Calculated properties

Calculations on SrCr2F6 (C2/m) with r²SCAN+U yield a mean atoms-in-molecules (AIM) charge on Sr of 1.75 e, a mean atoms-in-molecules (AIM) charge on Cr of 1.59 e and a mean atoms-in-molecules (AIM) charge on F of -0.82 e.
With DFT-r2SCAN, we obtain for InPtNiSc (F-43m) a mean atoms-in-molecules (AIM) charge on Sc of 1.62 e, a mean atoms-in-molecules (AIM) charge on Ni of -0.46 e, a mean atoms-in-molecules (AIM) charge on Pt of -1.57 e and a mean atoms-in-molecules (AIM) charge on In of 0.42 e.